DFT results

compound; system; theory; remark; shortest distance from N to the nearest N [Å]; shortest distance from N to the nearest W [Å]; shortest distance from N to the nearest Ti [Å]; shortest distance from W to the nearest W [Å]; shortest distance from W to the nearest Ti [Å]; shortest distance from Ti to the nearest Ti [Å]
amorphous Ti₅₄W₃₆N₁₀ (a-Ti₅₄W₃₆N₁₀); quenched from the melt; GGA-PBEsol; a learned potential made the glass; 2.49; 2.03; 1.94; 2.47; 2.41; 2.34